DFT results

When Ag$_5$Ge in C2/m, No. 12 is calculated with r2SCAN meta-GGA, the near-Fermi-level density of states (DOS, window half-width ≈ 0.2 eV) is 0.286 states/eV per atom.
We ran HSE06 hybrid DFT on BeZnSnPbBi$_4$ in I-4, No. 82 and found that its near-Fermi-level density of states (DOS, window half-width ≈ 0.2 eV) is 0.078 states/eV per atom.
When Ta$_2$NbCN$_2$ in Cm, No. 8 is calculated with SG4, the near-Fermi-level density of states (DOS, window half-width ≈ 0.2 eV) is 0.452 states/eV per atom.
When TaSi$_2$C$_3$ in P3m1, No. 156 (uniaxially strained by -1% along [0001]) is calculated with N12, the near-Fermi-level density of states (DOS, window half-width ≈ 0.2 eV) is 0.391 states/eV per atom, the E$_{strain}$ is 1.452 meV per atom and the axial stress under uniaxial loading (tensile positive) is -4.122 GPa.
When IrGe$_2$ in I4/mcm, No. 140 is calculated with DFT (PBEsol), the near-Fermi-level density of states (DOS, window half-width ≈ 0.2 eV) is 0.353 states/eV per atom, the G$_H$ is 63.16 GPa, the Young's modulus (Voigt–Reuss–Hill average) is 169.1 GPa, the energy relative to the Fm-3m phase is 44.01 meV per atom, the Poisson's ratio (Voigt–Reuss–Hill average) is 0.339 and the polycrystalline longitudinal sound velocity is 4.670 km/s.
When NbPdS$_2$ in P-6m2, No. 187 is calculated with HSE06 hybrid DFT, the near-Fermi-level density of states (DOS, window half-width ≈ 0.2 eV) is 0.349 states/eV per atom and the average band velocity magnitude at E$_F$ is 4.622 10⁵ m/s.
We ran HSE06 hybrid DFT on VNbCN in P4/nmm, No. 129 and found that its near-Fermi-level density of states (DOS, window half-width ≈ 0.2 eV) is 0.432 states/eV per atom.
We ran PBEsol+SOC on HfPdTe$_4$ in P-3m1, No. 164 and found that its near-Fermi-level density of states (DOS, window half-width ≈ 0.2 eV) is 0.452 states/eV per atom.